First-principles data

Experimentally, unstrained SnO (P4/nmm) has a band gap of 0.7 eV. We ran r²SCAN on SnO [Pmn21] (-1% biaxial strain in the (001) plane) and found that its calculated band gap is 1.65 eV. When Cd2Cs4SeS3 [Cm, monoclinic] is calculated with MACE-MPA-0 (machine-learned potential), the cell volume per atom is 37.1 A^3/atom.